{"compound": "a-GeSbTe (atomic ratio Ge:Sb:Te = 14:5:81)", "method": "r2SCAN with HSE06's shift", "remark": "a learned potential made the glass", "refractive index at 1550 nm": 4.666}
{"compound": "amorphous Ga41Sn38Zn21 oxide", "method": "r2SCAN+rVV10", "remark": "a learned potential made the glass", "mean Born charge of Ga [e]": 3.01, "mean Born charge of O [e]": -2.04, "mean Born charge of Sn [e]": 4.01, "mean Born charge of Zn [e]": 2.22}
{"compound": "a-Ga14.3Sn9.5In7.9Zn7.9O60.3", "method": "r2SCAN+rVV10", "remark": "a learned potential made the glass; this method failed its lab check; its conductivities tend to be low", "k_AF (T = 600 K) [W m⁻¹ K⁻¹]": 0.902}
{"compound": "a-Si23.6La4.4Zr3.4P2.4O66.3", "method": "r2SCAN+rVV10", "remark": "a learned potential made the glass", "mean Born charge of La [e]": 3.86, "mean Born charge of O [e]": -1.78, "mean Born charge of P [e]": 3.61, "mean Born charge of Si [e]": 3.30, "mean Born charge of Zr [e]": 4.50}
{"compound": "a-InGaZnO4", "system": "point defect Cu_In, mean value for the sites sampled", "method": "DFT-HSE06", "remark": "this method missed its lab check; a learned potential made the glass", "E_t − E_V, vertical transition 0 → -1 [eV]": 2.30, "vertical transition level (0 → -1), depth below the conduction band minimum [eV]": 0.39, "E_t − E_V, vertical transition -1 → 0 [eV]": 0.23, "vertical transition level (-1 → 0), depth below the conduction band minimum [eV]": 2.49, "E_t − E_V, vertical transition -2 → -1 [eV]": 2.03, "vertical transition level (-2 → -1), depth below the conduction band minimum [eV]": 0.66}
{"compound": "amorphous Hf53Ti19Ta18Zr10 oxide", "method": "r2SCAN+rVV10", "remark": "a learned potential made the glass; this method failed its lab check; its conductivities tend to be low", "k_AF (T = 100 K) [W m⁻¹ K⁻¹]": 0.395, "k_AF (T = 150 K) [W m⁻¹ K⁻¹]": 0.552, "k_AF (T = 200 K) [W m⁻¹ K⁻¹]": 0.673, "k_AF (T = 250 K) [W m⁻¹ K⁻¹]": 0.763, "k_AF (T = 400 K) [W m⁻¹ K⁻¹]": 0.913, "k_AF (T = 500 K) [W m⁻¹ K⁻¹]": 0.961}
{"compound": "a-InSiAsS (atomic ratio In:Si:As:S = 10:13:6:71)", "method": "r2SCAN+rVV10", "remark": "a learned potential made the glass", "harmonic specific heat at 500 K [J/(g K)]": 0.556, "harmonic specific heat at 600 K [J/(g K)]": 0.565}
{"compound": "a-Sn19.3Hf7.9Al7.3O65.5", "method": "r2SCAN+rVV10", "remark": "a learned potential made the glass", "optical relative permittivity ε_opt": 3.98, "static dielectric constant (electronic + ionic)": 15.5}
{"compound": "a-Zr18.7Ta12.5O68.8", "method": "r2SCAN+rVV10", "remark": "a learned potential made the glass", "Cahill-Pohl minimum thermal conductivity at 300 K [W m⁻¹ K⁻¹]": 0.95, "high-temperature limit of the Cahill-Pohl minimum thermal conductivity [W m⁻¹ K⁻¹]": 1.1, "compressional wave velocity [km s⁻¹]": 5.05, "transverse sound velocity [km s⁻¹]": 2.66}
{"compound": "a-BCN:H (58 at.% B, 8 at.% C, 29 at.% N and 5 at.% H, density 2.771 g/cm³)", "method": "r2SCAN+rVV10", "remark": "a learned potential made the glass; this method failed its lab check; its conductivities tend to be low", "κ_AF(300 K) [W m⁻¹ K⁻¹]": 1.91, "thermal diffusivity coefficient at 300 K [mm²/s]": 0.772}
{"compound": "a-Al2O3", "method": "r2SCAN+rVV10", "remark": "a learned potential made the glass", "ρ [g cm⁻³]": 3.18}
{"compound": "a-Hf–Mg–Sr–O–N (29.1 at.% Hf, 4.4 at.% Mg, 2.9 at.% Sr, 59.8 at.% O and 3.8 at.% N)", "method": "r2SCAN+rVV10", "remark": "a learned potential made the glass", "mass per unit volume [g cm⁻³]": 8.64}